DFT results

Task: estimate the rev-vdW-DF2 result for Mg2CdI6 [C2/m] (at 4 GPa).
Answer: cell volume per atom 30.3 Å³/atom

Q: What does vdW-DF-cx give for ordered Hf0.5Ti0.5Cr2 [Pmma, No. 51] (uniaxial strain ε = -4.5% along [100])?
A: The DOS near EF (about ±0.4 eV) is 0.743 states/eV per atom.

Task: estimate the PBEsol+DMFT result for FePtCuNi2 [Cm, No. 8] (R3m ordered phase, 20% dissimilar pairs).
Answer: largest long-lived d-shell local moment in the paramagnetic state 2.371 Bohr magnetons and max. d-shell μ_inst 2.661 Bohr magnetons

Task: estimate the DFT-LDA result for cupric oxide [Cmce, No. 64] (uniaxial strain ε = +0.5% along [100]).
Answer: DOS near EF (about ±0.2 eV) 0.743 states/eV per atom

Q: What does GGA-PBEsol give for inverse Heusler Mn2CoSi?
A: The DOS near EF (about ±0.2 eV) is 0.767 states/eV per atom, the mean Fermi velocity ⟨vF⟩ is 1.373 10⁵ m/s, the spin polarization ratio near the Fermi energy is 97.38 % and the maximum atom-resolved spin moment is 2.436 Bohr magnetons.

Q: What does GGA-PBEsol give for TiNi4S4 [I-42m, No. 121]?
A: The formation energy is -0.64 eV atom⁻¹.

Task: estimate the r2SCAN meta-GGA result for SrZnGe2O6 [R-3, No. 148].
Answer: compression modulus 117 GPa

Task: estimate the B3PW91 result for NaPbCoH6 [F-43m, No. 216].
Answer: calculated minimum direct band gap 3.304 eV

Q: What does r2SCAN+D3(BJ) give for BiNS2Cl6 [Immm, No. 71]?
A: The conduction-band effective mass is 0.42 m_e.

Task: estimate the MACE-MPA-0 (machine-learned potential) result for MnAu4In3 [I4/mmm, No. 139].
Answer: Voigt–Reuss–Hill shear modulus 7.50 GPa, Young's modulus (Voigt–Reuss–Hill average) 21.83 GPa, elastic tensor component C11 96.53 GPa, elastic tensor component C12 71.28 GPa, elastic tensor component C13 74.91 GPa and elastic tensor component C33 88.60 GPa

Task: estimate the rev-vdW-DF2 result for HfVSe2Te2 [P-3m1, No. 164] (remark: doubtful).
Answer: DOS near EF (about ±0.2 eV) 0.608 states/eV per atom

Task: estimate the PBEsol+SOC result for MgMnTeO6 [P312, No. 149] (pressurized to 8 GPa) (remark: not the ground state).
Answer: magnetization M 0.33 μ_B/atom

Q: What does r2SCAN meta-GGA give for Ag2ZnSiSe2Te2 [C2, No. 5] (uniaxial strain ε = -2% along [100])?
A: The unit cell dimension a is 13.65 Å, the b-axis lattice constant is 5.886 Å, the c-axis length is 5.808 Å, the density ρ is 5.607 g/cc, the average nearest-neighbour interatomic distance is 2.471 Å and the shortest Ag–neighbor distance in the first coordination shell is 2.632 Å.

Task: estimate the G0W0+BSE result for C3H5N9 [P-1, No. 2].
Answer: lowest direct exciton binding energy 1.596 eV, EX (lowest bright state) 5.748 eV and refractive index at λ = 589 nm from the Bethe–Salpeter equation 1.647

Q: What does r2SCAN meta-GGA give for AlB5N3P3 [Cm]?
A: The cell volume per atom is 9.4 Å³/atom.

Task: estimate the SevenNet-l3i5 (machine-learned potential) result for Mn3Au11 [C2/m, No. 12].
Answer: lowest optical-branch frequency at the BZ center (negative for an imaginary mode) 17.88 cm-1